Computed values

Sc2GaAl (space group P4/mmm, #123) by r²SCAN → ε″ (interband, 0.5 eV) 11, ε″ (interband, 0.75 eV) 14, ε″ (interband, 1 eV) 21, ε″ (interband, 1.25 eV) 36, ε″ (interband, 1.5 eV) 32, ε″ (interband, 2 eV) 28
KAuCO3 (space group Ibca, #73) by r²SCAN → hole effective mass along the b axis 0.46 m_0, m_h* along a 3.8 m_0, effective hole mass along the crystallographic c axis 29 m_0
Nb4GaSiC2 (space group P-6m2, #187) by r²SCAN (remark: metallic, and in good metals electrons carry most of the heat) → Pugh's ratio B/G 1.92, speed of sound (longitudinal) 6.85 km s⁻¹, sound velocity v_T (shear mode) 3.79 km s⁻¹, Debye-averaged speed of sound 4.23 km s⁻¹, Debye characteristic temperature 520 K, theoretical minimum κ_L 1.4 W/mK
C5H4BaN2O5 (space group P-1, #2) by r²SCAN+rVV10 → V/N 10.6 Å³ per atom